Simulation summary

| Compound | Symmetry | Case | Method | Remark | Result |
|---|---|---|---|---|---|
| LiNaGeTeO6 | R3 | (0001) in-plane biaxial strain of +1% | evGW0@r2SCAN | - | calculated VBM–CBM gap 6.35 eV |
| NbMoCr3C2 | Cm | +2% uniaxial strain along [001] | DFT-HSE06 | doubtful: the average over energy may be far from the value at the Fermi level itself, and can even change the other way | density of states within about 0.2 eV of the Fermi energy 0.416 states/eV per atom |
| SnIn4Ni3 | P4mm | [110] axis strained by +2.25%, remaining dimensions unchanged | DFT-PBEsol | - | strain-induced change in total energy 3.540 meV/atom; axial stress under uniaxial loading (tensile positive) 2.885 GPa |
| BiAu5Ba2Sb2 | P-4m2 | - | DFT-r2SCAN | - | average volume per atom 28.0 A^3/atom |
| Y4P3Bi | Cmmm | - | r2SCAN+rVV10 | - | density of states within about 0.2 eV of the Fermi energy 0.099 states/eV per atom |
| LaYSc2O6 | P4/mmm | - | MACE-MPA-0 (machine-learned potential) | without LO-TO splitting | highest-frequency Γ mode without LO–TO splitting 796 1/cm |
| aluminum orthoniobate (AlNbO4) | P2_12_12 | (100) in-plane biaxial strain of -0.5% | GW (G0W0@r2SCAN) | - | calculated VBM–CBM gap 3.88 eV |
| MnCuTl2Cl6 | C2/m | ↑↑ spin arrangement | DFT-HSE06 | - | calculated VBM–CBM gap 0.00 eV |